Crystal, Theory, Interfacial distance [Å]
LaOCl(001)–Al(001) interface, r²SCAN+rVV10, 3.40
W(110) on LaScO3(010) (orthorhombic perovskite structure), r²SCAN+rVV10, 1.63
NaCl(001)–TiN(001) interface, r²SCAN+rVV10, 2.99
Cu(001) on Sr-ended SrVO3(001) (cubic perovskite structure), r²SCAN+rVV10, 3.00
Sb(0001) on SrF2(111) (fluorite structure), r²SCAN+rVV10, 2.90
Sb(0001) on MgO(001) (rock salt structure), r²SCAN+rVV10, 3.26
Mg-ended KMgF3(001)–Bi(0001) interface, r²SCAN+rVV10, 3.12
Bi(0001) on BaF2(111) (fluorite structure), r²SCAN+rVV10, 2.95